Formula, Symmetry, Method, Remark, Formation energy per atom [eV per atom], expt.
rhombohedral ZrPtSi2, "R-3m, #166", AM05, doubtful: it includes the strain energy of another functional's geometry, -0.8, -
LaAsO4, I41/a, LDA, -, -2.6, LaAsO4 (P21/c): formation enthalpy = -1556.9 kJ/mol (298 K)
trigonal InSnSe3, "P-31m, #162", HSE06+D3(BJ), doubtful: it includes the strain energy of another functional's geometry, -0.4, -
triclinic Ag2AlBTeSe3, "P1, #1", r2SCAN, -, -0.3, -
tetragonal CdHgZn2Te4, "I-4, #82", HSE06, -, -0.5, -
tetragonal HfTiNbPd, "P4mm, #99", r2SCAN, -, -0.3, -
tetragonal SrCa2NSb, "P4/mmm, #123", PET-MAD-S 1.6+D3(BJ) (machine-learned potential), -, -1.3, -
monoclinic Cd3AsBr3, "Pm, #6", AM05, doubtful: it includes the strain energy of another functional's geometry, -0.6, -
cubic BaMoO3, -, r2SCAN, -, -2.6, formation enthalpy = -2.558 eV/atom
monoclinic La4AlPt3Ge4, "C2, #5", BEEF-vdW, -, -1.0, -
rhombohedral LiPbF3, "R3m, #160", PET-MAD-S 1.6 (machine-learned potential), -, -2.8, -
tetragonal Ta2Pd, "P4/nmm, #129", r2SCAN, -, -0.3, -
hexagonal MgGa5, "P-62m, #189", PBEsol, -, 0.0, -
orthorhombic TaNb3Ni2, "Amm2, #38", r2SCAN, -, -0.1, -
orthorhombic LaY3Se6, "Fdd2, #43", HSE06, -, -2.2, -
tetragonal KAg2SbSe4, "I-42m, #121", r2SCAN, -, -0.5, -
cubic TiOsCoGa, "F-43m, #216", SevenNet-0 (machine-learned potential), -, -0.5, -
orthorhombic La2CuGa, "Pmm2, #25", r2SCAN, -, -0.4, -
tetragonal MgIn2Se4, "I-42m, #121", PET-OMat-S+D3(BJ) (machine-learned potential), -, -0.7, -
rhombohedral LaH2Br, "R-3m, #166", r2SCAN+rVV10, -, -1.4, -
trigonal Al2P, "P-3m1, #164", MS0, -, 0.2, -
monoclinic Ag2CdSnS4, "Pm, #6", PET-OMAD-S (machine-learned potential), -, -0.3, Ag2CdSnS4 (phase not stated): formation enthalpy = -383.3 kJ/mol (298 K)
rhombohedral YZrPSe, "R3m, #160", HSE06, doubtful: it includes the strain energy of another functional's geometry, -1.7, -
tetragonal SrIrFeB2, "I-4m2, #119", MACE-MPA-0 (machine-learned potential), -, -0.4, -